{"formula": "OsSi (osmium monosilicide)", "sg": "Pm-3m, cubic", "case": "freestanding (110) thin film (t = 0.62 nm), at 300 K, for charge transport in the [1-10] direction in a slab of 3 atomic planes", "xc": "RPBE on rescaled r2SCAN geometries", "remark": "not checked against measurements", "conductance per unit width in the ballistic limit [G₀/nm]": 6.45, "ballistic Landauer conductance per cross-sectional area G/A [×10¹⁵ S/m²]": 0.793, "ratio of ballistic conductance per cross-sectional area to that of the bulk": 1.65, "(σ/τ)/(σ/τ)_bulk at equal constant τ": 1.02}
{"formula": "HfAl3", "sg": "I4/mmm, tetragonal", "case": "freestanding (112) thin film (t = 2.35 nm), D022 structure, 10 atomic planes, 300 K, transport direction [11-1]", "xc": "PBEsol + non-self-consistent spin-orbit coupling on rescaled r2SCAN geometries", "remark": "not checked against measurements", "ballistic conductance per unit width at E − EF = -0.2 eV [G₀/nm]": 11.0, "ballistic conductance per unit width at E − EF = -0.1 eV [G₀/nm]": 10.4, "ballistic conductance per unit width at E − EF = +0.1 eV [G₀/nm]": 9.84, "ballistic conductance per unit width at E − EF = +0.2 eV [G₀/nm]": 8.99}